Simulation summary

Q: What does r²SCAN+rVV10 give for the reaction SnH2* → SnH* + H* (decomposition of an adsorbed fragment; the group's H moves to a surface Si atom that is bonded to its site) bridging neighbouring atoms of two dimers in one row (Si and Si) on otherwise clean Si(001)-(2×1) surface (2.36 nm² supercell) (remark: a state with two lone dangling bonds may have a lower, spin-polarized form)?
A: The ΔE_ZPE of the reaction is 0.02 eV.

Q: What does r²SCAN+rVV10 give for the reaction O-BCl2* + NH3 → O-BCl(NH2)* + HCl (co-reactant's ligand exchange; following O-H* + BCl3 → O-BCl2* + HCl; the grafted B is bonded to one O of the surface) on α-cristobalite SiO2(101) with 4.9 single Si-OH groups per nm² (1.63 nm² supercell) (remark: other bonds change too)?
A: The zero-point vibrational energy (ZPVE) correction to the reaction energy between separated reactants and separated products is -0.03 eV.

Q: What does r²SCAN+rVV10 give for the reaction Si-C + HBr → Si-Br + H-C of one molecule with one Si-C bond in amorphous SiCN:H dielectric whose H atomic fraction is 39% (represented by Si36N22C28H54) (scission of one typical 1.91 Å bond, first shell of attacked Si: 1 N + 3 C, of departing C: 4 Si, Si–C–Si angles involving this bond 99°, 102° and 108°) (remark: the glass is a bond-switching model; the molecule splits at another bond first)?
A: The ΔZPE of reaction (vs. free molecule + bare glass) is 0.14 eV.

Task: estimate the r²SCAN+rVV10 result for the reaction O-H* + O-Hf(NMe2)3* → (O)2Hf(NMe2)2* + HNMe2 (later ligand exchange; following O-H* + Hf(NMe2)4 → O-Hf(NMe2)3* + HNMe2; the grafted Hf is bonded to two O of the surface) on hydroxylated monoclinic ZrO2(-111), with 4.5 bridging OH per nm² (1.33 nm² cell) (remark: may be largely strain).
Answer: change in zero-point energy on reaction to the separated products 0.05 eV

Task: estimate the r²SCAN+rVV10 result for the reaction GeH3* → GeH2* + H* (decomposition of an adsorbed fragment; the group's H moves to a surface Si atom that is three or more bonds from its site, and its Ge atom bonds to a surface P atom that is two bonds from its site) at the two atoms of one dimer (Si-GeH3 and Si-H) on otherwise clean Si(001)-2×1 with one P atom substituted at the nearest equivalent top-layer site that is not bonded to the site (2.36 nm² supercell) (remark: a bare dimer is flat rather than buckled in some state).
Answer: ΔE_ZPE of the reaction 0.01 eV

Q: What does r²SCAN+rVV10 give for the reaction BCl3 → BCl2* + Cl* (dissociative adsorption) on unterminated amorphous InGaZnO4 (cell area 1.16 nm²) (remark: one patch of a glass that a learned potential made)?
A: The zero-point correction to the reaction energy (from the separated reactants to the product) is 0.04 eV.

Q: What does r²SCAN+rVV10 give for the etch step (*N)2SiF2 + HF(g) → (*N)SiF3 + *NH (HF breaking the Si-N back bond; once the site has reacted with 1 HF) on a-Si3N4 with 4.3 NH2/nm² and 4.3 NH/nm² (at the silicon atom that originally has 1.59 and 1.61 Å Si-F bonds and 1.73 and 1.75 Å Si-N bonds, losing the 1.73 Å bond, 1.16 nm² per cell) (remark: its edge-sharing tetrahedra may be unusually reactive; one patch of a glass that a learned potential made; one site of one small amorphous model; the surface is metastable, as it has a lower form)?
A: The ZPE correction to the reaction energy (separated reactants → product) is 0.14 eV.

Q: What does r²SCAN+rVV10 give for the reaction Hf-N + HF → Hf-F + H-N of one molecule with one Hf-N bond in amorphous Hf2Si2O5N2 (at one 2 Å bond picked as typical, with the attacked Hf bonded to 5 O and 1 N, and the leaving N to 2 Si and 1 Hf at angles of 100° and 139° to the bond) (remark: a learned potential made the glass; other bonds change too; the molecule splits at another bond first; the attacked bond doesn't fully break)?
A: The ΔZPE of reaction (vs. free molecule + bare glass) is 0.13 eV.